First-principles data

the RPA on formation and cohesion (on r²SCAN's orbitals) run on Fe5Sn (space group P-3m1) (remark: from white Sn) finished: RPA-calculated E_form = 0.00 eV atom⁻¹
r²SCAN run on Ag3AsSn6 (space group Pm) finished: ΔHf = 0.03 eV atom⁻¹
r²SCAN run on B3Fe2 (space group P21/m) finished: shear modulus G = 179 GPa, elastic modulus (E) = 436 GPa
r²SCAN+U run on GaO6Ti3 (space group C2/m) finished: ΔHf = -2.94 eV atom⁻¹
r²SCAN+rVV10 run on Nb4Te8Ti (space group P63/mmc), (10-10) surface finished: WF = 4.54 eV
r²SCAN run on PrZn3MnN4 (space group P-1) (remark: 4f moments left out) finished: largest local moment = 2.86 Bohr magnetons, μ0M = 0.00 T, energy of the lowest non-ferromagnetic order relative to the ferromagnetic state = -280 meV per magnetic atom
r²SCAN run on CuNiO3 (space group R3c), (11-20) surface (remark: may be polar) finished: E_surf = 1.40 J m-2
r²SCAN run on Hf2NNi5 (space group Cmcm) finished: mass per unit volume = 11.42 g cm⁻³, decomposition energy (negative if stable) = 66 meV per atom, cohesive energy = 5.77 eV atom⁻¹, electronic DOS g(EF) = 0.64 per eV per atom
HSE06 run on Ba2Mn4O11Sm2 (space group P2) (remark: 4f levels left out) finished: theoretical band gap = 0.00 eV
HSE06 run on CuNa4O3 (space group Immm) finished: theoretical Eg (direct) = 2.28 eV, mass per unit volume = 2.66 g cm⁻³, decomposition energy (negative if stable) = 80 meV per atom
r²SCAN run on Ba3Sr6La6Al6Re4O35 (space group Immm) finished: bulk elastic modulus = 166 GPa
r²SCAN run on AsCrMg (space group P4/nmm) finished: theoretical band gap = 0.00 eV
r²SCAN+rVV10 run on MoO7Sn2 (space group P21/c) finished: mass per unit volume = 6.15 g cm⁻³, decomposition energy (negative if stable) = 28 meV per atom, cohesive energy = 5.27 eV atom⁻¹
PBEsol run on hexagonal pentavanadium trisilicide finished: ΔHf = -0.58 eV atom⁻¹; vs experiment: V5Si3 (tetragonal, I4/mcm): formation enthalpy -462.2 kJ/mol
r²SCAN run on Mn2Ni2SbSi (space group I-42d) finished: ΔHf = -0.32 eV atom⁻¹
r²SCAN+U run on iron tetrafluoride (space group P21/c) finished: bulk elastic modulus = 21 GPa
HSE06 run on AlNiO2 (space group C2/m) finished: magnetic moment per atom = 0.00 Bohr magnetons per atom
r²SCAN run on B2Co5Si (space group I4/mcm), (001) surface finished: E_surf = 2.39 J m-2
r²SCAN run on In2SnTi (space group P2/m) finished: mass per unit volume = 7.29 g cm⁻³, decomposition energy (negative if stable) = 27 meV per atom, cohesive energy = 3.37 eV atom⁻¹, electronic DOS g(EF) = 0.41 per eV per atom
r²SCAN+rVV10 run on AlAsCd2S2 (space group R3m) finished: ΔHf = -0.70 eV atom⁻¹
HSE06 run on Mg5Sb2Si (space group I-4m2) finished: theoretical Eg (direct) = 1.34 eV
r²SCAN run on As3Ni4Sn (space group Cmcm) finished: bulk elastic modulus = 142 GPa
r²SCAN run on Al2Ge2O7 (space group P-1) finished: bulk elastic modulus = 236 GPa
r²SCAN run on BCr6 (space group P42/nmc) finished: mass per unit volume = 6.63 g cm⁻³, decomposition energy (negative if stable) = 17 meV per atom, cohesive energy = 3.98 eV atom⁻¹, electronic DOS g(EF) = 0.24 per eV per atom